DFT results

We ran WC on Mg3BN3 [P4/mmm] and found that its single-crystal elastic constant C44 is 22.78 GPa, its ν_VRH is 0.306, its longitudinal wave velocity of the polycrystalline aggregate is 8.319 km s⁻¹, its isotropic aggregate VS is 4.398 km s⁻¹ and its Debye temperature (elastic) is 660.1 K.

When C4H5IN2O [P-1] (-3% biaxial strain parallel to (010)) is calculated with r2SCAN+D3(BJ)-ATM, the calculated E_gap is 3.65 eV.